Within r2SCAN+rVV10, single gallium adatom on suspended monolayer HfS₂ (1T polytype) without defects (adatom at its binding site) (remark: the spin state depends on the k-mesh) is found to have a Hirshfeld moment of Ga of 0.00 μB and a net spin moment of 1 μB. Within r2SCAN+rVV10, one Ga atom on free-standing pristine monolayer 1H-WS2 (where it lands) (remark: the spin state depends on the k-mesh) is found to have a Hirshfeld moment of Ga of 0.00 μB and a net spin moment of 1 μB.